With r2SCAN, we obtain for an In atom (bonded to 6 O at 2.09 to 2.28 Å) in amorphous oxide of In and Ga in the atomic ratio 2:1 (pristine structure from quench run 3) (remark: such values missed their lab check, which had only other elements; a learned potential made the glass) a C_Q (e²qQ/h) of ¹¹⁵In of 131 MHz and an electric-field-gradient (EFG) asymmetry η of 0.71.
Calculations on an In atom (bonded to 6 O; 2.61 Å from the defect) at interstitial H (charge -1; as a hydroxyl; nearest metals Zn at 2.4 Å, In at 2.6 Å, In at 2.7 Å, Zn at 2.8 Å and In at 2.9 Å) in amorphous oxide of In and Zn in the atomic ratio 2:1 with HSE06 on r2SCAN geometries (remark: such values missed their lab check, which had only other elements; a learned potential made the glass; it may ionize in a larger cell; metals trap two of the electrons, and in HSE06 such forms are almost never as stable as charge +1; includes a lasting rearrangement of the glass) yield a C_Q (e²qQ/h) of ¹¹⁵In of -164 MHz.